{"formula": "trigonal PtCuSn2", "sg": "P-3m1, #164", "case": "(10-11) surface, outermost layer Pt, subsurface Sn", "xc": "r2SCAN", "electron work function [eV]": 4.69}